First-principles data

formula  symmetry  case  theory  workfunction [eV]  experimental value
MnFeB  C2/m, #12  (10-2) face  r²SCAN  4.7  -
CrB-type MnB  -  (010) face  r²SCAN  3.7  -
Ca4Ni3C5  C2/m, #12  (201) face, no spin  r²SCAN  3.2  -
L12 ScAl3  -  (221) face  r²SCAN  4.0  -
Zr2Ir  I4/mcm, #140  (211) face  r²SCAN  3.9  -
Mn2CoIn  Imm2, #44  (010) face  r²SCAN  4.3  -
CoTi2S4  C2/m, #12  (201) face  r²SCAN  5.0  -
AlB2-type ScB2  P6/mmm, #191  (0001) face  r²SCAN  3.3  ScB2 (P6/mmm): work function = 2.9 eV (Richardson constant 4.6, thermionic emission)
Ti6AuGa5  Immm, #71  (101) face  r²SCAN  4.1  -
Fe5Ni2  R-3m, #166  (10-14) face  r²SCAN  4.2  -
MnCo8  I4/mmm, #139  (301) face  r²SCAN  4.9  -
MnFeGa2  P4/mmm  (101) surface  r²SCAN  4.3  -
AgTe3  Im-3m, #229  (100) face  r²SCAN+rVV10  4.6  -
Sm4AlS2  Cmcm, #63  (130) face  r²SCAN+rVV10  3.1  -
La2Cu6P5  I4/mmm, #139  (107) face  r²SCAN  4.3  -
Y3Cu2  Cmmm  (041) surface  r²SCAN  3.2  -
LaSnBi  Cmcm  (150) surface  r²SCAN+rVV10  3.9  -
Y3Ni3Ga8  Immm, #71  (123) face, no spin  r²SCAN  4.1  -
Ti6In2O  C2/m, #12  (100) face  r²SCAN  4.3  -
LiNb2O5  Cmcm, #63  (100) face  r²SCAN  3.7  -
Ruddlesden-Popper Sr3Fe2O7  -  (001) face  r²SCAN  2.9  -
V2Rh5Si  Pbam, #55  (041) face  r²SCAN  4.8  -
HoNiGe  Pnma, #62  (201) face, no spin  r²SCAN  3.5  -
Mn5ZnGa4  P4/mmm, #123  (110) face  r²SCAN  4.4  -